First-principles data

compound & space group & case & functional & remark & result \\
\hline
trigonal Ti$_{2}$Se$_{3}$Te & P3m1 & - & LAK & - & D(E$_{F}$) 0.382 states/eV per atom \\
hexagonal Pb$_{2}$W & P6$_{2}$22 & - & AM05 & doubtful & D(E$_{F}$) 0.633 states/eV per atom \\
Zr5CN4 & I4/m & - & AM05 & - & D(E$_{F}$) 0.262 states/eV per atom \\
tetragonal ZrCs$_{2}$F$_{4}$Cl$_{2}$ & P4/mmm & - & DFT-PBE & - & D(E$_{F}$) 0.414 states/eV per atom \\
tetragonal Ni$_{2}$BaAs$_{2}$ & I4/mmm & - & DFT-PBE & - & D(E$_{F}$) 0.765 states/eV per atom \\
rhombohedral Hf$_{3}$O & R-3c & - & DFT (r2SCAN) & - & D(E$_{F}$) 0.234 states/eV per atom \\
zincblende BiIn & - & - & DFT (LDA) & - & D(E$_{F}$) 0.086 states/eV per atom \\
LuV & R-3m & on the lattice of ScV & DFT-PBE & doubtful & D(E$_{F}$) 1.401 states/eV per atom; average electron speed at the Fermi level 3.610 10⁵ m/s \\
cubic RuPbO$_{3}$ & Pm-3m & pressure: 7.5 GPa & DFT-PBEsol & - & D(E$_{F}$) 0.610 states/eV per atom; degree of spin polarisation around E$_{F}$ -2.51 %; highest spin moment of any atom 0.529 μB \\
Ba2TiNbS6 & P-3m1 & - & DFT-PBEsol & - & D(E$_{F}$) 0.108 states/eV per atom \\
Pd3PtGe2Sn2 & Pm & - & vdW-DF & - & D(E$_{F}$) 0.240 states/eV per atom \\
hexagonal MoNbS$_{4}$ & P-6m2 & pressure: 0.5 GPa & optB88-vdW & - & D(E$_{F}$) 0.467 states/eV per atom \\
tetragonal Al$_{2}$CuTa & I-4m2 & - & DFT-PBEsol & - & D(E$_{F}$) 0.729 states/eV per atom; average electron speed at the Fermi level 3.569 10⁵ m/s \\
AuHgPb8 & C222 & +1.5% biaxial strain in the (010) plane & vdW-DF-cx & doubtful & D(E$_{F}$) 0.456 states/eV per atom \\
rhombohedral NbSc$_{2}$SrO$_{6}$ & R32 & pressure: 3 GPa & DFT-PBEsol & - & D(E$_{F}$) 0.593 states/eV per atom \\
tetragonal CuZnO$_{2}$ & P4/mmm & - & DFT-PBE & - & D(E$_{F}$) 0.366 states/eV per atom; average electron speed at the Fermi level 4.669 10⁵ m/s \\
cubic SnCuNi$_{2}$ & Fm-3m & - & DFT-PBE & - & D(E$_{F}$) 0.566 states/eV per atom; average electron speed at the Fermi level 6.077 10⁵ m/s \\
tetragonal VZrC$_{2}$ & P4/mmm & -1.5% (001) biaxial strain & DFT-PBE & - & D(E$_{F}$) 0.508 states/eV per atom; average electron speed at the Fermi level 3.820 10⁵ m/s; total energy per atom referenced to zero strain 9.333 meV per atom; half-trace of the in-plane stress tensor (compression negative) -9.025 GPa \\
TaV2MoCN3 & P3m1 & - & BLYP & - & D(E$_{F}$) 0.333 states/eV per atom \\
V5CN4 & I4/m & - & revTPSS & - & D(E$_{F}$) 0.750 states/eV per atom \\
trigonal Cu$_{2}$Au & P-3m1 & - & DFT-PBEsol & - & D(E$_{F}$) 0.297 states/eV per atom; average electron speed at the Fermi level 10.37 10⁵ m/s \\
monoclinic NiPdPt$_{2}$Si$_{4}$ & Pm & - & DFT-PBEsol & - & D(E$_{F}$) 0.264 states/eV per atom \\
hexagonal SnAuLu & P6$_{3}$mc & pressure: 4.5 GPa & TPSS & - & D(E$_{F}$) 0.155 states/eV per atom \\
Cu & - & - & DFT (LDA) & - & D(E$_{F}$) 0.290 states/eV per atom; average electron speed at the Fermi level 11.11 10⁵ m/s \\